Simulation summary

* low-cristobalite AlPO<sub>4</sub>: DD-RSH-CAM calculated lowest direct band-to-band transition energy minus band gap in DD-RSH-CAM 0.00 eV
* spinel Al<sub>2</sub>ZnSe<sub>4</sub>: DD-RSH-CAM with spin-orbit coupling calculated lowest direct band-to-band transition energy minus band gap in DD-RSH-CAM 0.00 eV